Simulation summary

Task: estimate the r²SCAN+rVV10 result for monoclinic Dy2O3 [C2/m].
Answer: density ρ 9.15 g/cm^3 and formation energy ΔEcp relative to the most competing phases 13 meV per atom
In experiments on Dy2O3 (cubic, Ia-3), the density is 8.17 g/cm³ (theoretical density).

Q: What does r²SCAN+rVV10 give for KZn2Bi2 intermetallic [I4/mmm]?
A: The density ρ is 6.84 g/cm^3, the formation energy ΔEcp relative to the most competing phases is 9 meV per atom, the cohesive energy Ec is 2.09 eV per atom and the DOS(EF) is 0.20 per eV per atom.

Q: What does r²SCAN+rVV10 give for HfZrNbTe2 [I4mm]?
A: The density ρ is 8.46 g/cm^3, the formation energy ΔEcp relative to the most competing phases is 49 meV per atom, the cohesive energy Ec is 5.62 eV per atom and the DOS(EF) is 0.46 per eV per atom.

Task: estimate the r²SCAN result for MgHgSi2As4 [I-4].
Answer: density ρ 5.09 g/cm^3, formation energy ΔEcp relative to the most competing phases 17 meV per atom and cohesive energy Ec 3.11 eV per atom

Task: estimate the r²SCAN result for Sc2ZrO5 [Cmcm].
Answer: density ρ 4.01 g/cm^3, formation energy ΔEcp relative to the most competing phases 20 meV per atom and cohesive energy Ec 7.27 eV per atom

Task: estimate the r²SCAN+rVV10 result for Bi2Nb3Te5 [I-43m].
Answer: density ρ 8.98 g/cm^3, formation energy ΔEcp relative to the most competing phases 23 meV per atom and cohesive energy Ec 4.21 eV per atom

Q: What does r²SCAN+rVV10 give for HfSnS2 [P63/mmc]?
A: The density ρ is 6.57 g/cm^3, the formation energy ΔEcp relative to the most competing phases is 157 meV per atom, the cohesive energy Ec is 5.27 eV per atom and the DOS(EF) is 0.32 per eV per atom.

Task: estimate the GGA-PBEsol result for RuBeP (ruthenium beryllium phosphide) [Pnma].
Answer: density ρ 6.99 g/cm^3 and DOS(EF) 0.56 per eV per atom

Task: estimate the r²SCAN result for TiVFe4Ge2 (titanium vanadium iron germanide) [R-3m].
Answer: density ρ 8.03 g/cm^3, formation energy ΔEcp relative to the most competing phases 92 meV per atom, cohesive energy Ec 4.68 eV per atom and DOS(EF) 0.43 per eV per atom

Q: What does GGA-PBEsol give for AgCd4O4 (silver cadmium oxide) [I4/m]?
A: The density ρ is 7.99 g/cm^3, the formation energy ΔEcp relative to the most competing phases is 205 meV per atom and the DOS(EF) is 0.26 per eV per atom.

Task: estimate the r²SCAN result for NaAl4W3Re4O27 [Pc].
Answer: density ρ 6.09 g/cm^3 and formation energy ΔEcp relative to the most competing phases 42 meV per atom

Q: What does r²SCAN+rVV10 give for ordered Hg0.5Cd0.5Se [P-4m2]?
A: The density ρ is 6.81 g/cm^3, the formation energy ΔEcp relative to the most competing phases is 17 meV per atom and the cohesive energy Ec is 2.34 eV per atom.